Simulation summary

## CH3CCH* on Mo(111)
RPBE//rev-vdW-DF2 results
remark: the same calculation in rev-vdW-DF2 missed its lab check
adsorption energy (negative if bound): -2.04 eV
formation energy (against CH4(g) and H2(g)): 2.93 eV

## amorphous HfO2 with 6.7 OH per nm², chlorotrimethylsilane adsorbed, 1.19 nm² cell
HSE06-D3(BJ)//r²SCAN+rVV10 results
remark: not checked against measurements; one patch of a glass that a learned potential made
molecular adsorption energy (negative if bound): -1.03 eV

## splitting of a C6 chain into CCCCC and a single carbon atom (all adsorbed) on the silicon-terminated (111) face of CoSi2, chain-C6: a chain of bare carbon atoms
r²SCAN+rVV10//rev-vdW-DF2 results
remark: not checked against measurements; the surface itself rearranges
reaction energy (each species adsorbed separately): 1.06 eV

## Ir_4/β-Mo2N(001) (bare surface), unreacted adsorbed state
DFT-PBEsol results
remark: the same calculation in r2SCAN+rVV10 missed its lab check; rests on an intact structure that is metastable against reacting with the surface
energy of the heaped or upright form less the flat-lying form: 0.65 eV